Li on the C site in 3C-SiC (1E20 defects/cm3 of charge +3, Li shifted off its lattice site (interstitial-like, adjacent vacancy), phonon scattering by carriers not included) was studied in r2SCAN + T-matrix and Boltzmann transport (remark: this method missed its lab check on dopants that give free carriers), where its average defect scattering rate of 2 THz phonons from mass contrast alone equals 0.0021 ns⁻¹, its average defect scattering rate of 3 THz phonons from mass contrast alone equals 0.011 ns⁻¹, its average defect scattering rate of 4 THz phonons from mass contrast alone equals 0.035 ns⁻¹, its average defect scattering rate of 6 THz phonons from mass contrast alone equals 0.19 ns⁻¹, its average defect scattering rate of 8 THz phonons from mass contrast alone equals 0.75 ns⁻¹ and its average defect scattering rate of 12 THz phonons from mass contrast alone equals 1.4 ns⁻¹.